Calculated properties

compound, space group, method, formation energy [eV per atom]
NiMnO2, Pmmn, r2SCAN+U, -1.6
NaIr(SO4)2, P-3, r2SCAN meta-GGA, -1.4